Simulation summary

With r2SCAN+rVV10, we obtain for SrBPO5 (P3121) a total magnetic moment per atom of 0.00 Bohr magnetons per atom.